formula, symmetry, case, method, remark, result
LaAu2Ge2, "I4/mmm, #139", "Ni_Au, 1-in-10 replacement", r2SCAN, -, density of states within about 0.4 eV of the Fermi level 0.309 states/eV per atom
HfZr2NbN4, "R-3m, #166", "C_N (next to 3 Hf and 3 Zr), 25% C doping", PBEsol+DMFT, -, largest lasting moment of a d shell in the paramagnet 0.080 μB; largest instantaneous moment of a d shell 1.601 μB
LiScF4, I41/a, "(001) surface, 5.0 Å film", LDA, doubtful: it includes the strain energy of another functional's geometry, surface energy 0.73 J/m2
BaCu2Al3, Cmcm, "Zn substituting for Cu, 1 in 8", r2SCAN+rVV10, -, substitution energy 0.25 eV
double perovskite LiLa2SbO6(010) slab, -, 11.5 Å thick film, optPBE-vdW, -, ionization energy 5.91 eV
Mo2Ru2CN, "Pm, #6", "neutral Va_Ru (next to 1 C and 2 N), 36-atom supercell, elemental reference states", HSE06, doubtful: it includes the strain energy of another functional's geometry, formation energy 1.41 eV
rhombohedral perovskite LaCuO3, -, "Lu_La, 1-in-8 replacement", MS1, doubtful: it includes the strain energy of another functional's geometry, substitution energy 0.75 eV
V12CuGe3, "Pmmm, #47", -, r2SCAN, -, density of states within about 0.4 eV of the Fermi level 1.214 states/eV per atom
LaZrNi2Ge2, P-3m1, "neutral Ni vacancy, 24-atom cell, from the pure elements", HSE06, doubtful: it includes the strain energy of another functional's geometry, formation energy 1.35 eV
HfZrTi2As2(100) slab, "I4mm, #107", 5.6 Å thick film, HSE06, -, computed band gap 0.00 eV
Hf6CuGa2, "P-62m, #189", "neutral Va_Ga, 27-atom supercell, elemental reference states", PBEsol, -, formation energy 3.18 eV
SrMn2C2, I4/mmm, -, SevenNet-l3i5 (machine-learned potential), -, shear modulus (Hill average) 47.11 GPa; Young's modulus (Hill average) 123.3 GPa; elastic constant C11 185.4 GPa; elastic constant C12 79.68 GPa; elastic constant C13 57.11 GPa; elastic constant C33 206.9 GPa
TaNi14Ga, "P4/mmm, #123", "Mn_Ni (site 1 of 5), 1-in-28 replacement", r2SCAN+rVV10, doubtful: it includes the strain energy of another functional's geometry, substitution energy -1.06 eV
KFeAlH6, "C2, #5", -, HSE06, -, computed band gap 3.57 eV
ScCu4P2, "P42/mnm, #136", "neutral P_Cu, 28-atom supercell, elemental reference states", PET-OMat-S (machine-learned potential), -, formation energy 1.74 eV
Cs2SnBr4I2, "I4/mmm, #139", -, PET-OMAD-S (machine-learned potential), -, shear modulus (Hill average) 6.06 GPa; Young's modulus (Hill average) 15.31 GPa; elastic constant C11 18.72 GPa; elastic constant C12 4.73 GPa; elastic constant C13 8.55 GPa; elastic constant C33 15.49 GPa
Bi2Te3-type In2Te3, R-3m, "Se substituting for In, 1 in 14", r2SCAN, doubtful: it includes the strain energy of another functional's geometry, substitution energy 1.30 eV
ZnCuO2, "P4/mmm, #123", -, PBEsol, -, density 7.076 g/cm³; mean distance to the nearest neighbour 2.108 Å; mean distance from Zn to its 6 nearest neighbours 2.114 Å; mean distance from Cu to its 6 nearest neighbours 2.114 Å
monoclinic H2CdO2, -, "Ga_Cd, 1-in-6 replacement", LDA, doubtful: it includes the strain energy of another functional's geometry, substitution energy -0.79 eV
Ga3B5N4As4, "Cm, #8", "neutral Va_N (site 1 of 4), 32-atom simulation cell", rev-vdW-DF2, -, density of states within about 0.4 eV of the Fermi level 0.111 states/eV per atom
Ti2TaNbC3, "R3m, #160", "neutral Va_Ta, 28-atom supercell, elemental reference states", PET-MAD-S 1.6 (machine-learned potential), -, formation energy 6.47 eV
IrRhZnSi, F-43m, "(110) surface, 8.4 Å film", PBEsol, -, density of states within about 0.2 eV of the Fermi level 0.461 states/eV per atom
In2GaAl3As6, "P3m1, #156", "Sn_In (site 2 of 2), 1-in-8 replacement", HSE06, doubtful, computed widest gap near the Fermi level 0.844 eV
Ti2AlN, "P63/mmc, #194", -, HSE06, -, density of states within about 0.4 eV of the Fermi level 0.336 states/eV per atom